{"compound": "YLu3Zn2In2", "space_group": "I4mm", "method": "DFT-PBEsol", "formation enthalpy [eV per atom]": -0.41}
{"compound": "ordered Ru2Ge0.5Si0.5", "space_group": "#123", "method": "r2SCAN+SOC", "formation enthalpy [eV per atom]": 0.05}
{"compound": "In5Sb3Te3", "space_group": "#25", "method": "LAK", "remark": "doubtful: it includes the strain energy of another functional's geometry", "formation enthalpy [eV per atom]": -0.38}
{"compound": "Cd2Zn4TeSSe4", "space_group": "#1", "method": "PET-OMAD-S (machine-learned potential)", "formation enthalpy [eV per atom]": -0.60}
{"compound": "Ag4TiTe3S", "space_group": "#8", "method": "hybrid DFT (HSE06)", "formation enthalpy [eV per atom]": -0.44}
{"compound": "ordered AlSeCl0.5Br0.5", "space_group": "#8", "method": "r2SCAN+D3(BJ)", "formation enthalpy [eV per atom]": -1.28}
{"compound": "In2PbBr6", "space_group": "#146", "method": "DFT (r2SCAN)", "formation enthalpy [eV per atom]": -1.08}
{"compound": "Ti4Rh", "space_group": "#166", "method": "vdW-DF-C09", "remark": "doubtful: it includes the strain energy of another functional's geometry", "formation enthalpy [eV per atom]": -0.38}
{"compound": "aluminum vanadate (AlVO4)", "space_group": "#13", "method": "hybrid DFT (HSE06)", "formation enthalpy [eV per atom]": -2.66}
{"compound": "MgSnPSb", "space_group": "#24", "method": "DFT (LDA)", "formation enthalpy [eV per atom]": -0.18}
{"compound": "AgInSeTe", "space_group": "#24", "method": "DFT-PBEsol", "formation enthalpy [eV per atom]": -0.28}
{"compound": "Ag2ZnSiS2Te2", "space_group": "C2", "method": "PET-OMat-S (machine-learned potential)", "formation enthalpy [eV per atom]": -0.30}